First-principles data

## La_Hf in the TiN(001)/a-HfO2/TiN(001) stack, 8.5 Å from the electrode's outer plane at interface 2, in the amorphous HfO2, at a site bonded to 6 O, 8.6×10¹³ per cm²
r2SCAN results
remark: one site in one model
q at EF of the electrode: -1 e
ΔN_Bader of the electrode due to the defect (positive for electrons gained): -0.42
Bader partial charge of La: 2.18 e
shortest bond distance from the La atom, to a neighboring O: 2.26 angstrom